DFT results

Formula, Symmetry, Functional, Remark, Total energy minus that of the P4/nmm configuration in which 17% of pairs are unlike [meV/atom]
CoIr, P4/mmm, PBE, doubtful, -19.99